Calculations on a Nb-for-Ti substitution (NbTi) in Ta3Ti2C5 (R-3m, #166) (with 25% niobium) with r2SCAN+SOC yield a density of states within about 0.4 eV of the Fermi level of 0.289 states/eV per atom.

With r²SCAN, we obtain for Y2Pt4InGa3 (P-4m2, #115) a lattice constant a of 4.103 Å and a lattice constant c of 11.26 Å.

With PBEsol, we obtain for a vanadium-for-Mn substitution in Cu2Sb-type MnAlGe (P4/nmm, #129) (substitution level 1/8) a substitution energy of 0.13 eV.

With rVV10, we obtain for Bi3Te2Se2 (C2/m, #12) (remark: doubtful: it includes the strain energy of another functional's geometry) a formation energy of -0.23 eV/atom.

Calculations on a 2D sheet of ordered InSe0.5S0.5 (Imm2, #44) (2 monolayers) with r2SCAN+rVV10 yield an ionization potential of 6.12 eV.

With r²SCAN, we obtain for a Cl-for-S substitution (ClS) (site 2 of 3) in Zn6S3Se2Te (Cm, #8) (substitution level 1/9) a lattice constant a of 14.81 Å, a lattice constant b of 4.001 Å, a lattice constant c of 9.471 Å, a mean distance from the doped site to its 4 nearest neighbours of 2.624 Å and a change in volume per atom of 2.162 %.

Calculations on a Hg-for-Ga substitution (HgGa) (12-fold site) in Y7Ga3N2 (P2/m, #10) (substitution level 1/6) with r²SCAN yield a substitution energy of 0.14 eV.

With r²SCAN, we obtain for Pd6ZnSi (I4/mmm, #139) a volume of 14.2 Å³/atom.

With HISS, we obtain for Al2B3P4As(11-20) (R3m, #160) (t_film = 5.2 Å) (remark: doubtful: the cells may differ in a second way, such as a distortion that only some of them made, so their differences needn't come from the stated change) a calculated smallest direct gap of 0.546 eV.

Calculations on a Ru-for-Sn substitution (RuSn) in SnS2 (I41/amd, #141) (substitution level 1/8) with r2SCAN+SOC yield a net spin moment of the cell of 1.985 μB, a largest spin moment on one atom of 1.320 μB and a largest orbital moment on one atom, in size of 0.027 μB.

With PET-OMAD-S (machine-learned potential), we obtain for SrCa2MgAu4 (R-3m, #166) a shear modulus (Hill average) of 10.47 GPa, a Young's modulus (Hill average) of 29.22 GPa, an elastic constant C11 of 82.01 GPa, an elastic constant C12 of 44.74 GPa, an elastic constant C13 of 33.65 GPa and an elastic constant C33 of 50.03 GPa.

Calculations on MgZr2N(11-20) (R3m, #160) (t_film = 9.8 Å) with r²SCAN yield a work function of 3.12 eV.

Calculations on CoNi2Sn4(110) (C2/m, #12) (t_film = 3.8 Å) with HSE03 (remark: doubtful: it includes the strain energy of another functional's geometry) yield a surface energy of 0.82 J/m2.

With HSE06, we obtain for the (110) surface of EuHg (Pm-3m) (10.7 Å film) a work function of 2.99 eV.

Calculations on MgRhSi2(010) (Cmcm, #63) (t_film = 4.5 Å) with v2-sregTM yield a calculated band gap of 0.00 eV.

With OFR2, we obtain for a neutral Ca-site vacancy (VCa) in CaNbPd6 (P4/mmm, #123) (32-atom supercell, elemental reference states) (remark: doubtful: it includes the strain energy of another functional's geometry) a formation energy of 3.69 eV.